Crystal & Case & Functional & Result \\
\hline
[Ce(C4H4O5)(H2O)6]+ (solvent: water) & tricapped trigonal prismatic, doublet, ligand bound by 1 alcohol OH and 2 carboxyl O, protonated at coordinated alcohol O; ligand, in any protonation state: L-malate & ωB97M-V/SMD//B3LYP-D4 with no outer waters & Ce IAO atomic charge 1.41 e; intrinsic atomic orbital charge on the L-malate ligand -1.30 e; average H2O ligand charge (IAO) 0.15 e; max q_IAO(H) 0.427 e; spin density condensed to the cerium atom 1.01 \\
aqueous [Ce(CO3)(H2O)7]⁺ & capped square antiprismatic, doublet, ligand bound by 2 O; ligand, in any protonation state: carbonate & ωB97M-V/SMD//B3LYP-D4 with no outer waters & Ce IAO atomic charge 1.42 e; IAO fragment charge of the CO3 ligand -1.45 e; average H2O ligand charge (IAO) 0.15 e; max q_IAO(H) 0.426 e; spin density condensed to the cerium atom 1.01 \\